Simulation summary

Compound, Space group, Case, Method, Remark, Result
AlBAs2, P-4m2, -2% biaxial strain in the (100) plane, r2SCAN, -, softest optical mode frequency at q = 0 (negative if unstable) 79.76 cm^-1; average lattice thermal conductivity at 300 K 51.64 W/m·K; κ_lat ⊥ c at 300 K 61.29 W/m·K; lattice thermal conductivity parallel to c (300 K) 32.35 W/m·K; average lattice thermal conductivity of the isotopically pure crystal at 300 K 52.70 W/m·K
AuGaSr2N, P4/mmm, -, PET-OMat-S (machine-learned potential), -, mean atomic volume 23.4 Å3/atom
SnCuSbTe, R3m, -, r2SCAN, -, average DOS within approximately ±0.2 eV of the Fermi level 0.119 states/eV per atom
Fe2YGeSi, I4mm, -0.75% biaxial strain in the (001) plane, PBEsol, -, average DOS within approximately ±0.2 eV of the Fermi level 0.959 states/eV per atom; spin polarization P close to the Fermi level -39.68 %; largest on-site spin moment 0.414 Bohr magnetons; total energy per atom referenced to zero strain 1.050 meV per atom; average in-plane stress (tensile positive) -1.046 GPa
Ga3AlN3As, P3m1, -, PET-OMat-S (machine-learned potential), -, enthalpy of formation -0.33 eV per atom
CrV4, R-3m, -, PBEsol, -, calculated bandgap energy 0.00 eV
Ir2RuSi2, P-3m1, -, PBEsol+DMFT, -, largest long-lived d-shell local moment in the paramagnetic state 0.119 Bohr magnetons; maximum equal-time d-shell moment 1.409 Bohr magnetons; mass enhancement m*/m 1.100
AlCr2B, P6_3/mmc, -, LDA, -, average DOS within approximately ±0.2 eV of the Fermi level 0.866 states/eV per atom
In5GaS8, I-4, at 2 GPa, PET-OMAD-S (machine-learned potential), without LO-TO splitting, highest phonon wavenumber at q = 0 (without LO–TO splitting) 328 cm^-1
PtTa2, I4/mcm, -, HSE12, -, calculated bandgap energy 0.00 eV
Ag2CdGeSe2Te2, C2, -, PBEsol, -, enthalpy of formation -0.18 eV per atom
CuBaGe3, I4mm, -, MACE-MPA-0 (machine-learned potential), -, mean atomic volume 22.0 Å3/atom
InGa2Sb3, C222, -, r2SCAN, -, theoretical density 5.553 g/cm^3; average nearest-neighbor distance ⟨d_NN⟩ 2.693 Å; a-axis length 6.271 Å; lattice parameter b 18.80 Å; lattice parameter c 6.285 Å; average Sb-site bond length (4 nearest neighbors) 2.719 Å
ZrRhPdAg, Pmmm, -, r2SCAN, -, mean atomic volume 16.3 Å3/atom
Rb2P3N3, Fmmm, -, r²SCAN+D3(BJ)-ATM, -, mean atomic volume 24.5 Å3/atom
cubic perovskite TaCsO3, -, -, HSE06+BSE, -, RI at 589 nm (incl. excitons) 2.646
NaAgGa2Te4, I-4, -2.25% biaxial strain in the (001) plane, r2SCAN, without LO-TO splitting, highest phonon wavenumber at q = 0 (without LO–TO splitting) 206 cm^-1
Na2HPS4, P1, -, sX-LDA, -, calculated smallest valence-to-conduction band gap at the same k-point 3.038 eV
MoRu3Ge2, P4/mmm, -, HSE12s, -, C33 450.7 GPa; C44 62.78 GPa; VRH Poisson's ratio 0.346; longitudinal sound speed in the polycrystalline material 6.142 km/s; polycrystalline transverse sound velocity 2.983 km/s; elastic-constant Debye temperature T_D 419.0 K
YTiInAl, P4mm, -, r2SCAN, not the ground state, mean atomic volume 21.4 Å3/atom
CdSrO2, R-3m, -, r2SCAN, -, C33 174.8 GPa; C44 46.35 GPa; VRH Poisson's ratio 0.329; longitudinal sound speed in the polycrystalline material 5.222 km/s; polycrystalline transverse sound velocity 2.635 km/s; elastic-constant Debye temperature T_D 356.8 K
FeCuC5N6O, I4mm, +2.4% biaxial strain in the (001) plane, SevenNet-l3i5+D3(BJ) (machine-learned potential), doubtful: it relaxed to a cell whose proportions differ from the given one's by over 8%, softest optical mode frequency at q = 0 (negative if unstable) 60.93 cm^-1
Zn6CdTe7, R3m, -, r2SCAN, -, hole effective mass (harmonic mean over directions) 0.341 m_0
PdLu, Cmcm, -, PET-MAD-S 1.6 (machine-learned potential), -, enthalpy of formation -0.95 eV per atom
Zr6ZnMgO2, Fm-3m, -, HSE06, -, calculated bandgap energy 0.00 eV
CdSr2Si, Amm2, -, r²SCAN-L, -, mean atomic volume 31.6 Å3/atom
PbSc2, P6_3/mmc, -, PBEsol, -, mean atomic volume 22.7 Å3/atom
CuFe2MnN, P4/mmm, -, PBEsol, -, softest optical mode frequency at q = 0 (negative if unstable) 126.0 cm^-1
Cd2HgBe2S5, R3m, -, MACE-MPA-0 (machine-learned potential), -, mean atomic volume 21.4 Å3/atom
Si3C, C2/m, -0.75% biaxial strain in the (001) plane, r²SCAN-L, -, average DOS within approximately ±0.2 eV of the Fermi level 0.242 states/eV per atom
Au2Pd3Zr, Cmmm, -, optB86b-vdW, -, average DOS within approximately ±0.2 eV of the Fermi level 0.354 states/eV per atom
TlLu3C, Pm-3m, on the lattice of La3TlC, rev-vdW-DF2, -, softest optical mode frequency at q = 0 (negative if unstable) -36.17 cm^-1